First-principles data

| Formula | Symmetry | System | Theory | Remark | Result |
|---|---|---|---|---|---|
| calcium lead telluride CaPb3Te4 | Cmmm, #65 | temperature: 600, carriers: holes, doping: 19 | strained cells' stresses (r²SCAN+rVV10) | - | longitudinal (P-wave) modulus fed into AMSET 79 GPa |
| chalcopyrite MgSnAs2 | - | - | PBEsol-1/2 | - | difference between the minimum direct gap and the fundamental gap in PBEsol-1/2 0.00 eV |
| lithium zirconium sulfide LiZr2S4 | Fd-3m, #227 | - | r²SCAN+rVV10 | - | enthalpy of formation -1.80 eV atom⁻¹ |
| Ni4Ta2O9 | P-3c1 | - | r2SCAN meta-GGA | - | enthalpy of formation -2.06 eV atom⁻¹ |
| (001)-oriented tetragonal zirconium oxysulfide surface | - | - | r²SCAN+rVV10 | - | surface energy 0.70 J m⁻² |
| yttrium germanide YGe3 | Cmcm, #63 | (041) face | r2SCAN meta-GGA | - | E_vac − EF 4.30 eV |
| Ca4TeSe3 | R3m, #160 | - | r²SCAN+rVV10 | - | calculated min. direct gap 2.82 eV |
| tricalcium uranate | R-3, #148 | - | HSE06 hybrid DFT | - | magnetization M 0.00 Bohr magnetons per atom |
| Tm3AsS2 | Immm, #71 | - | r2SCAN meta-GGA | - | defect-free London length λL calculated with r2SCAN, including the spin-orbit correction if any 40 nm; clean-limit coherence length (r2SCAN, with any SOC correction) 1998 nm; r2SCAN λ⟨ω²⟩ with spin-orbit correction where applied 142 meV²; ω_log (r2SCAN, with any SOC correction) 14.0 meV; thermodynamic critical magnetic field at 0 K 3 mT |
| Nd-Ho-Ir compound Nd2Ho2Ir3 | R-3m, #166 | - | r2SCAN meta-GGA | 4f moments left out | magnetization M 0.00 Bohr magnetons per atom |
| (201)-oriented InSb3Se6 surface | P21/m, #11 | - | r²SCAN+rVV10 | - | surface energy 0.27 J m⁻² |
| Sc3MgN | Pm-3m | - | r2SCAN meta-GGA | - | magnetization M 0.00 Bohr magnetons per atom |
| Sr2MgGe2O7 | P-421m, #113 | - | the Bethe-Salpeter equation (on r²SCAN's bands, from G0W0's gap) | - | calculated optical gap (first bright exciton, based on the G₀W₀ band gap) 5.97 eV |
| CdGa4As4S | I-4 | - | r²SCAN+rVV10 | - | V/N 23.0 Å^3/atom |
| rubidium barium oxide Rb2BaO2 | Pbcn, #60 | - | PBE0 | - | enthalpy of formation -1.55 eV atom⁻¹ |
| Cu-Al compound Cu2Al3 | P-3m1, #164 | - | r2SCAN meta-GGA | - | enthalpy of formation -0.19 eV atom⁻¹ |
| lithium hydride Li5H4 | P-3m1, #164 | - | r²SCAN+rVV10 | - | V/N 9.2 Å^3/atom |
| Cu2GaAlSe2S2 | C2, #5 | - | r2SCAN meta-GGA | - | theoretical density 4.62 g/cm3; E_hull (compound itself excluded from the hull) 30 meV per atom; cohesive energy per atom 3.89 eV atom⁻¹ |
| alpha-BiB3O6 | C2 | - | r²SCAN with independent particles and HSE06's gap, at 589 nm | - | double refraction at 589 nm (if that is longer than the direct-gap wavelength) 0.119; refractive index n at 589 nm (below the direct band gap) 1.80 |
| AgPt2Se2S2 | P2/m, #10 | - | r²SCAN+rVV10 | - | theoretical density 8.44 g/cm3; E_hull (compound itself excluded from the hull) 3 meV per atom; cohesive energy per atom 4.24 eV atom⁻¹ |
| Nb-Mo-Al-Sn compound Nb3Mo3AlSn | Pmm2, #25 | (211) face | r²SCAN+rVV10 | - | surface energy 2.70 J m⁻² |
| (10-10)-oriented Zr4SiC3 surface | P63/mmc, #194 | - | r2SCAN meta-GGA | - | E_vac − EF 3.28 eV |
| Al4CON2 | Pmn21, #31 | - | r2SCAN meta-GGA | - | magnetization M 0.00 Bohr magnetons per atom |
| ScRhH3 | Cmcm | - | r2SCAN meta-GGA | - | magnetization M 0.00 Bohr magnetons per atom |